Co(0001) (clean surface), surface Co atom (bonded to 9 Co, and to C of the adsorbate; 0.1 Å above the adsorbate-free surface's top heavy atom; one of 2 alike) beside reacted RuCp2 (split into C10H9Ru (on Co) and H (on Co)), surface concentration Γ = 1.19 nm⁻²; r2SCAN+rVV10 (remark: other products may be lower); minimum Co–Co bond length 2.41 Å; longest Co–Co bond 2.50 Å; Co(surface)-C(adsorbate) bond distance 2.33 Å